* orthorhombic MnCoB in No. 46: PBEsol+SOC density of states within about 0.4 eV of the Fermi level 0.962 states/eV per atom, largest spin moment on one atom 2.023 μB, largest orbital moment on one atom, in size 0.035 μB
* triclinic FeN4 in No. 2: r²SCAN (remark: doubtful: the average over energy may be far from the value at the Fermi level itself, and can even change the other way) density of states within about 0.4 eV of the Fermi level 0.233 states/eV per atom
* tetragonal NiTeO in No. 129: GGA-PBEsol density of states within about 0.4 eV of the Fermi level 0.754 states/eV per atom
* CdSn3Se4 in Pm-3m: HSE density of states within about 0.4 eV of the Fermi level 0.091 states/eV per atom